formula; system; method; remark; result
reaction MoCp(CO)2(NO)* → MoCp(CO)2* + NO* on Mo(110); -; RPBE//rev-vdW-DF2; this method puts whole depositions too far uphill; surface reaction energy ΔE, each adsorbate in its own cell -0.38 eV
Ru(0001) with a (2×2) overlayer of 0.25 ML O in hcp hollow sites; "reaction BuSH → SBu* + H* (by S-H scission, with the H going to the surface's O; BuSH = butanethiol), 1.01 nm² cell, gas at 10 Pa"; transition-state theory on optB88-vdW//r2SCAN+rVV10; "r2SCAN+rVV10 missed its lab check on sticking probabilities; the product can fall back, so it assumes a further step that takes 1 s"; "log10 of the net rate per site in s⁻¹ at 150 °C, ignoring competing reactions 2.7; log10 of the net rate per site in s⁻¹ at 250 °C, ignoring competing reactions 2.4; log10 of the net rate per site in s⁻¹ at 350 °C, ignoring competing reactions 1.5; log10 of the net rate per site in s⁻¹ at 450 °C, ignoring competing reactions -0.3"
amorphous indium gallium zinc oxide with an atomic ratio of In:Ga:Zn = 5:1:6; "O atom (neighbours Zn at 1.96 Å (which has 4 O), Zn at 2.02 Å (4 O), In at 2.09 Å (4 O), Zn at 2.10 Å (4 O); 2.3 Å from the defect) at an O vacancy (charge 0; the missing O was bonded to 2 In and 2 Zn; nearest metals Zn at 2.1 Å, In at 2.3 Å, Zn at 2.3 Å, In at 2.5 Å and Zn at 2.9 Å), 1 eV broadening, energy scale calibrated to ZnO's measured peak"; r2SCAN with a full core hole; "not checked against measurements; a learned potential made the glass; it may ionize in a larger cell"; "peak absorption cross section at the oxygen K edge (1st peak out of 3) 0.86 Mb; X-ray absorption cross-section σ at the 2nd of 3 O K-edge peaks 0.83 Mb; oxygen K-edge X-ray absorption cross section at peak 3 of 3 0.55 Mb"
an As dangling bond (backed by one As, one Ga and one In) near the interface of Al2O3 on As-terminated In0.5Ga0.5As(001); 1.4 Å into the In0.5Ga0.5As from interface 2, the lower As-terminated (001) face of In0.5Ga0.5As against Al2O3, total charge 0, reaction: among the atoms of As• + HCl, a step that breaks As-H and forms As-H; HISS; "one path at one site in one model; the dangling bond's spin starts on another atom; not checked against measurements"; "IS energy referenced to the separated reactants, neutral dangling bond and gas-phase HCl -0.92 eV; E_FS − E(DB⁰) − E(HCl, gas) -0.94 eV; reaction energy at infinite separation of reactants and products 1.93 eV"